MgCo₂O₄ (No. 227) by Boltzmann equation in r2SCAN+U -> share of the lattice thermal conductivity that is tunnelling between modes at 300 K by the Boltzmann equation in r2SCAN+U 1.60 %, ratio of the best direction's lattice thermal conductivity to the worst's at 300 K by the Boltzmann equation in r2SCAN+U 1.00, lattice thermal conductivity in its worst direction at 300 K by the Boltzmann equation in r2SCAN+U 68.74 W/(m K), mean width of the phonons, as a share of their frequency, at 300 K by the Boltzmann equation in r2SCAN+U 0.38 %, mean lattice thermal conductivity in r2SCAN+U at 300 K 68.7 W/(m K)
CaMnGeO₄ (No. 62) by Boltzmann equation in r2SCAN+U -> share of the lattice thermal conductivity that is tunnelling between modes at 300 K by the Boltzmann equation in r2SCAN+U 8.13 %, mean width of the phonons, as a share of their frequency, at 300 K by the Boltzmann equation in r2SCAN+U 2.52 %
MgFeTi(PO₄)₃ (No. 161) by Boltzmann equation in r2SCAN+U -> share of the lattice thermal conductivity that is tunnelling between modes at 300 K by the Boltzmann equation in r2SCAN+U 21.82 %, mean width of the phonons, as a share of their frequency, at 300 K by the Boltzmann equation in r2SCAN+U 2.61 %
K₂Cu₉CdV₆O₂₆ (No. 6) by Boltzmann equation in r2SCAN+U -> share of the lattice thermal conductivity that is tunnelling between modes at 300 K by the Boltzmann equation in r2SCAN+U 63.16 %, mean width of the phonons, as a share of their frequency, in r2SCAN+U at 300 K 7.7 %
Tl₂TiO₃ (No. 62) by Boltzmann equation in r2SCAN+U -> share of the lattice thermal conductivity that is tunnelling between modes at 300 K by the Boltzmann equation in r2SCAN+U 24.25 %, ratio of the best direction's lattice thermal conductivity to the worst's at 300 K by the Boltzmann equation in r2SCAN+U 1.89, lattice thermal conductivity in its worst direction at 300 K by the Boltzmann equation in r2SCAN+U 0.81 W/(m K), mean width of the phonons, as a share of their frequency, at 300 K by the Boltzmann equation in r2SCAN+U 6.11 %, mean lattice thermal conductivity at 300 K by the Boltzmann equation in r2SCAN+U 1.06 W/(m K)
BaFe₂O₄ (No. 36) by Boltzmann equation in r2SCAN+U -> share of the lattice thermal conductivity that is tunnelling between modes at 300 K by the Boltzmann equation in r2SCAN+U 14.90 %, mean width of the phonons, as a share of their frequency, at 300 K by the Boltzmann equation in r2SCAN+U 2.59 %
VO (No. 59) by Boltzmann equation in r2SCAN+U -> share of the lattice thermal conductivity that is tunnelling between modes at 300 K by the Boltzmann equation in r2SCAN+U 0.17 %, mean width of the phonons, as a share of their frequency, at 300 K by the Boltzmann equation in r2SCAN+U 0.53 %
BiMnVO₅ (No. 2) by Boltzmann equation in r2SCAN+U -> share of the lattice thermal conductivity that is tunnelling between modes at 300 K by the Boltzmann equation in r2SCAN+U 9.77 %, mean width of the phonons, as a share of their frequency, in r2SCAN+U at 300 K 3.0 %